First-principles data

DFT-PBEsol predicts that LaCoInGaBi in P-1 (Pmmm ordering) has a density of states within about 0.4 eV of the Fermi level of 0.614 states/eV per atom.

GAM gives Sr2Bi2S7 in Imma (remark: doubtful) a density of states within about 0.4 eV of the Fermi level of 0.286 states/eV per atom.

BEEF-vdW gives Ca3Fe2O4Cl2 in I4/mmm a density of states within about 0.4 eV of the Fermi level of 0.326 states/eV per atom, a spin polarisation near the Fermi level of -63.11 % and a largest spin moment on one atom of 3.049 μB.

BEEF-vdW predicts that Ba3Ta2O3S4 in P6_3 has a density of states within about 0.4 eV of the Fermi level of 0.302 states/eV per atom.

r²SCAN+D3(BJ) predicts that 1T'-molybdenum ditelluride (external pressure of 2 GPa) has a density of states within about 0.4 eV of the Fermi level of 0.337 states/eV per atom.

vdW-DF3-opt1 gives HfW4Si3C8 in P3m1 a density of states within about 0.4 eV of the Fermi level of 0.442 states/eV per atom.

DFT (r2SCAN) gives In4Sn4Bi3Sb in P-43m (external pressure of 2 GPa) (remark: doubtful) a density of states within about 0.4 eV of the Fermi level of 0.318 states/eV per atom.

DFT-PBEsol gives Ir7Co in I4/mmm a density of states within about 0.4 eV of the Fermi level of 1.102 states/eV per atom, a largest spin moment on one atom of 1.343 μB and a highest zone-centre vibration of the computed cell of 219.2 cm⁻¹.

HISS gives Ti2Ag in Cmmm a density of states within about 0.4 eV of the Fermi level of 0.488 states/eV per atom, a spin polarisation near the Fermi level of -0.82 % and a largest spin moment on one atom of 1.299 μB.

AM05 gives Rh4CoPtAl6 in P4/mmm a density of states within about 0.4 eV of the Fermi level of 0.339 states/eV per atom and a largest spin moment on one atom of 0.115 μB.

hybrid DFT (HSE06) predicts that CrPt2Zn in P4/mmm has a density of states within about 0.4 eV of the Fermi level of 0.506 states/eV per atom and a largest spin moment on one atom of 3.500 μB.

DFT (LDA) predicts that cobalt mononitride in Fm-3m has a density of states within about 0.4 eV of the Fermi level of 1.441 states/eV per atom.

DFT (r2SCAN) predicts that VCuCd2 in P4/mmm has a density of states within about 0.4 eV of the Fermi level of 0.478 states/eV per atom and a largest spin moment on one atom of 2.728 μB.

hybrid DFT (HSE06) gives Fe2NiB in I-4 (+4.5% [100] uniaxial strain) (remark: doubtful: the cells may differ in a second way, such as a distortion that only some of them made, so their differences needn't come from the stated change) a density of states within about 0.4 eV of the Fermi level of 0.314 states/eV per atom, a spin polarisation near the Fermi level of -36.16 % and a largest spin moment on one atom of 3.193 μB.

MS-B86bl predicts that HfZn3AlGa2 in C2/m (C2/m order with 67% unlike pairs) has a density of states within about 0.4 eV of the Fermi level of 0.286 states/eV per atom.

DFT-PBEsol predicts that FePbTeO6 in P-31c has a density of states within about 0.4 eV of the Fermi level of 0.342 states/eV per atom, a spin polarisation near the Fermi level of -98.22 %, a largest spin moment on one atom of 1.648 μB and an energy relative to the P312 order of -0.561 meV/atom.

DFT-PBEsol predicts that Ta3NbMo2 in P4/mmm has a density of states within about 0.4 eV of the Fermi level of 0.955 states/eV per atom.

DFT (r2SCAN) gives MnNi2Zn in R-3m (with the lattice vectors of MnIr2Zn) a density of states within about 0.4 eV of the Fermi level of 0.577 states/eV per atom, a spin polarisation near the Fermi level of -3.03 % and a largest spin moment on one atom of 4.016 μB.

DFT-PBEsol predicts that Ni7AgIn4 in Imm2 (external pressure of 5 GPa) has a density of states within about 0.4 eV of the Fermi level of 0.669 states/eV per atom.

HISS gives RhCo3Ni in Imm2 a density of states within about 0.4 eV of the Fermi level of 0.309 states/eV per atom and a largest spin moment on one atom of 2.300 μB.

DFT-PBEsol gives Ag3InGa2Se6 in C2/m (+1.5% [100] uniaxial strain) a density of states within about 0.4 eV of the Fermi level of 0.350 states/eV per atom, an energy relative to the unstrained cell of 0.886 meV/atom and a uniaxial stress, positive in tension of 0.982 GPa.

vdW-DF-C09 gives Pd3NiSn2Sb6 in R-3 (+0.5% biaxial strain in the (10-10) plane) a density of states within about 0.4 eV of the Fermi level of 0.433 states/eV per atom.

DFT-PBEsol predicts that Ni4Cu5Sn3 in P3m1 (+1% isotropic strain within the (11-20) plane) has a density of states within about 0.4 eV of the Fermi level of 0.473 states/eV per atom, an energy relative to the unstrained cell of 1.889 meV/atom and a mean in-plane stress, positive in tension of 2.273 GPa.

rVV10 predicts that WMo2SnSe8 in P3m1 (with the lattice vectors of WMo2VSe8) has a density of states within about 0.4 eV of the Fermi level of 0.235 states/eV per atom.

DFT (r2SCAN) predicts that TiSn2NbSe8 in P3m1 (on the lattice of TiSn2NbS8) has a density of states within about 0.4 eV of the Fermi level of 0.257 states/eV per atom.

DFT-PBEsol gives Ta2WN3 in P3 (-1.5% biaxial strain in the (0001) plane) a density of states within about 0.4 eV of the Fermi level of 0.414 states/eV per atom, an energy relative to the unstrained cell of 10.48 meV/atom and a mean in-plane stress, positive in tension of -9.915 GPa.

SCAN+rVV10 predicts that HfB12 in Fm-3m has a density of states within about 0.4 eV of the Fermi level of 0.093 states/eV per atom.

GAM gives FeRh2S4 in P-1 (+2% [001] uniaxial strain) a density of states within about 0.4 eV of the Fermi level of 0.560 states/eV per atom and a largest spin moment on one atom of 2.426 μB.

DFT-PBEsol gives AuAgPd6In4 in P3m1 (with the lattice vectors of AuAgCu6In4) a density of states within about 0.4 eV of the Fermi level of 0.334 states/eV per atom.

DFT (r2SCAN) predicts that Mg4Ag2Au4InHg in P2/m has a density of states within about 0.4 eV of the Fermi level of 0.244 states/eV per atom.

DFT-PBEsol predicts that CdSn2Se2Te in Cmc2_1 (with the lattice vectors of PbSn2Se2Te) has a density of states within about 0.4 eV of the Fermi level of 0.222 states/eV per atom.

optB88-vdW predicts that Hf2ZrNi4Si4 in Immm (+2% [001] uniaxial strain) has a density of states within about 0.4 eV of the Fermi level of 0.394 states/eV per atom.